DFT results

r2SCAN+rVV10 gives C₇H₁₄NNaO₉P₂ (space group P1̄, #2) an absolute value of the nuclear quadrupole coupling constant of nitrogen of 1.31 MHz and a highest nuclear quadrupole resonance frequency of nitrogen of 1.20 MHz.

r2SCAN predicts that V₃Rh₃Ir₂ (space group Immm, #71) has a formation energy of -0.43 eV/atom.

r2SCAN+rVV10 predicts that RbKTl₂I₄ (space group P2/m, #10) has an EFG tensor eigenvalue Vzz for Rb of -0.38 ×10²¹ V/m², an asymmetry parameter of the electric field gradient at Rb of 0.94, an absolute value of the nuclear quadrupole coupling constant of rubidium of 1.22 MHz, a highest nuclear quadrupole resonance frequency of rubidium of 0.691 MHz, an EFG tensor eigenvalue Vzz for K of -0.194 ×10²¹ V/m² and an asymmetry parameter of the electric field gradient at K of 0.66.

r2SCAN predicts that Ti2ON2 (space group P1) has a pressure derivative of the band gap of -4.6 meV/GPa, a theoretical derivative of the band gap with respect to ln V of 1.04 eV, a theoretical direct band gap deformation potential ∂Eg,dir/∂ln V of 1.04 eV and a bulk modulus of 228 GPa.